Computed values

- a-SiO<sub>2</sub> (4.1 OH/nm²), reaction [C7H17NO2Si]H* + Ru(EtCp)2 → [C7H17NO2Si]Ru(EtCp)* + EtCpH (Ru(EtCp)2 = bis(ethylcyclopentadienyl)ruthenium) at a full inhibitor layer of (3-aminopropyl)triethoxysilane (bound by APTES + H* → SiC7H18NO2* + C2H6O; 1.4 per nm²), less one molecule per cell,, A = 1.45 nm², P = 10 Pa: transition-state theory on ωB97M-V//r2SCAN+rVV10 (remark: not checked against measurements; an unconfirmed saddle; one patch of a glass that a learned potential made; the slab has a lower form; with estimated vibrations) log10 of the rate constant of the reaction from the adsorbed state in s⁻¹ (250 °C) -22.2